First-principles data

[MACE-MPA-0 (machine-learned potential)] trigonal CdZnSe2 (P3m1): lowest zone-center optical phonon frequency (negative if imaginary) = 41.11 cm-1
[PET-OMat-S (machine-learned potential)] orthorhombic In2AlSbAs2 (Imm2): lowest zone-center optical phonon frequency (negative if imaginary) = 53.24 cm-1
[SevenNet-l3i5 (machine-learned potential)] trigonal Hg2Mn4Se5Te (P3m1): lowest zone-center optical phonon frequency (negative if imaginary) = 16.75 cm-1
[SevenNet-l3i5 (machine-learned potential)] orthorhombic SnPbHf2O6 (Amm2): lowest zone-center optical phonon frequency (negative if imaginary) = -103.8 cm-1
[PBEsol] CaCl2-type CaBr2 (Pnnm): lowest zone-center optical phonon frequency (negative if imaginary) = 36.45 cm-1, average high-frequency dielectric constant = 3.315, isotropically averaged refractive index n(λ → ∞) = 1.821
[PBEsol] tetragonal K2AgFeH6 (P4/mmm): lowest zone-center optical phonon frequency (negative if imaginary) = 72.56 cm-1
[PET-MAD-S 1.6 (machine-learned potential)] tetragonal Ba3Hf2Te7 (I4/mmm): lowest zone-center optical phonon frequency (negative if imaginary) = -32.71 cm-1
[PBEsol] Zn2SeTe (P3m1), +1.5% shear strain between [1-100] and [0001]: lowest zone-center optical phonon frequency (negative if imaginary) = 41.42 cm-1
[PBE] CdAg2Ge (Fm-3m): lowest zone-center optical phonon frequency (negative if imaginary) = 72.56 cm-1
[PET-OMAD-S+D3(BJ) (machine-learned potential)] CuAu-ordered InGaSb2 (P-4m2), (001) in-plane biaxial strain of +1%: lowest zone-center optical phonon frequency (negative if imaginary) = 39.05 cm-1
[MACE-MPA-0 (machine-learned potential)] monoclinic CdSnO3 (Cm): lowest zone-center optical phonon frequency (negative if imaginary) = 57.71 cm-1
[vdW-DF-C09] HfNF (F-43m): lowest zone-center optical phonon frequency (negative if imaginary) = 213.1 cm-1
[PET-OMat-S (machine-learned potential)] orthorhombic HfNbTi2O8 (C222): lowest zone-center optical phonon frequency (negative if imaginary) = 98.40 cm-1
[LDA] tetragonal Ge2ZrTiO6 (P4mm): lowest zone-center optical phonon frequency (negative if imaginary) = -181.6 cm-1, average high-frequency dielectric constant = 6.521, isotropically averaged refractive index n(λ → ∞) = 2.554, birefringence Δn (ne − no) = -0.077
[PBEsol] orthorhombic KAsO2 (Pbcm), (100) in-plane biaxial strain of +2%: lowest zone-center optical phonon frequency (negative if imaginary) = 35.88 cm-1, average high-frequency dielectric constant = 3.190, isotropically averaged refractive index n(λ → ∞) = 1.786
[vdW-DF-cx] L10 CoNi (P4/mmm): lowest zone-center optical phonon frequency (negative if imaginary) = 212.2 cm-1